When FeSi-type osmium monosilicide is calculated with HSE06@PBE, the calculated lowest direct band-gap energy E_dir is 1.110 eV. Experimentally, it has a band gap of 0.34 eV (direct).

When niobium tetrabromide (C2/m) (under biaxial strain of +4.5% in the (100) plane) is calculated with PBE0, the calculated lowest direct band-gap energy E_dir is 2.433 eV.

We ran PBE on ScAlO3 (R32) (+2.4% uniaxial strain along [0001], other dimensions held) (remark: doubtful) and found that its hole conductivity effective mass (directional harmonic mean) is 1.368 m0.

When AlAs4B2Ga (Pmm2) is calculated with PBEsol, the ρ_calc is 4.740 g/cm3, the avg. NN distance rNN is 2.268 Å, the lattice constant a is 3.440 Å, the lattice parameter b is 4.878 Å, the c-axis length is 8.727 Å and the avg. 1NN shell distance (As site) is 2.382 Å.